DFT results

At the Boltzmann equation in r2SCAN, with Ga's mass set to 28 level, tetragonal ReGaSi (P4/nmm) (temperature: 300, mass of: Ga, mass: 28.0) shows a share of κ_lat due to interband phonon tunnelling at 300 K (r2SCAN, Boltzmann equation, mass substitution on one element) of 0.84 %, a relative weight of four-phonon processes in the scattering of heat-conducting phonons at 300 K after changing the mass of one atomic species (r2SCAN Boltzmann transport) of 2.4 %, a phonon mean free path at 50% cumulative lattice thermal conductivity at 300 K (BTE, r2SCAN, one element's mass changed) of 47.3 nm, a lattice thermal conductivity along the a axis at 300 K from the Boltzmann transport equation in r2SCAN with the atomic mass of one element changed of 20.31 W/(m·K), a r2SCAN lattice thermal conductivity κ_lat in the b direction at 300 K from the Boltzmann transport equation with one element's mass altered of 20.31 W/(m·K) and a κL along c at 300 K (r2SCAN BTE, mass of one atomic species changed) of 11.79 W/(m·K). According to Boltzmann equation in r2SCAN, with Al's mass set to 69.7, CuAu-ordered Ga₀.₅Al₀.₅N (temperature: 300, mass of: Al, mass: 69.7) has a share of κ_lat due to interband phonon tunnelling at 300 K (r2SCAN, Boltzmann equation, mass substitution on one element) of 0.02 %, a relative weight of four-phonon processes in the scattering of heat-conducting phonons at 300 K after changing the mass of one atomic species (r2SCAN Boltzmann transport) of 5.9 %, a phonon mean free path at 50% cumulative lattice thermal conductivity at 300 K (BTE, r2SCAN, one element's mass changed) of 240.1 nm, a lattice thermal conductivity along the a axis at 300 K from the Boltzmann transport equation in r2SCAN with the atomic mass of one element changed of 231.11 W/(m·K), a r2SCAN lattice thermal conductivity κ_lat in the b direction at 300 K from the Boltzmann transport equation with one element's mass altered of 231.11 W/(m·K) and a κL along c at 300 K (r2SCAN BTE, mass of one atomic species changed) of 215.78 W/(m·K).